* orthorhombic Cs3KRb2Se6 (Imm2, no. 44): SevenNet-l3i5 (machine-learned potential) mean atomic volume 46 Å³/atom
* cubic Zr3ScS4 (Pm-3m, no. 221): SevenNet-l3i5 (machine-learned potential) mean atomic volume 18 Å³/atom
* Zr3CoPd2Ge3 (Amm2): MACE-MPA-0 (machine-learned potential) mean atomic volume 17 Å³/atom
* orthorhombic SnSeTe (I2_12_12_1, no. 24): optB88-vdW (remark: doubtful: it relaxed to a cell whose proportions differ from the given one's by over 8%) mean atomic volume 35 Å³/atom